Task: estimate the GGA-PBE result for Rb2TeF6 (Fm-3m).
Answer: lowest optical-branch frequency at the BZ center (negative for an imaginary mode) -65.43 cm-1, average ε$_{∞}$ 2.151, static refractive index n(0) averaged over directions 1.466 and signed birefringence (n$_{ε}$ − n$_{ω}$) 0.000

Task: estimate the GGA-PBEsol result for tetragonal BaCdAsF (P4/nmm) (+2% axial strain in the [001] direction).
Answer: lowest optical-branch frequency at the BZ center (negative for an imaginary mode) 56.77 cm-1

Q: What does r²SCAN give for monoclinic Mg$_{2}$CdZn$_{3}$O$_{6}$ (Cm) (-0.75% axial strain in the [001] direction)?
A: The lowest optical-branch frequency at the BZ center (negative for an imaginary mode) is 61.78 cm-1, the average ε$_{∞}$ is 3.876 and the static refractive index n(0) averaged over directions is 1.969.

Task: estimate the SevenNet-0 (machine-learned potential) result for cubic HfVMnOs (F$\bar{4}$3m).
Answer: lowest optical-branch frequency at the BZ center (negative for an imaginary mode) 101.5 cm-1